With the study of adsorption in BEEF-vdW (on RPBE's structures), we obtain for Al2FeZr6 (11-20) (P-62m) a spread of the adsorption energy of H over BEEF-vdW's ensemble of 0.07 eV.

Calculations on the (10-10) surface of Pt2GaSi2 (P63/mmc) with the study of adsorption in BEEF-vdW (on RPBE's structures) yield a spread of the adsorption energy of H over BEEF-vdW's ensemble of 0.07 eV, a spread of the adsorption energy of CO over BEEF-vdW's ensemble of 0.12 eV and a spread of the adsorption energy of H less that of CO over BEEF-vdW's ensemble of 0.07 eV.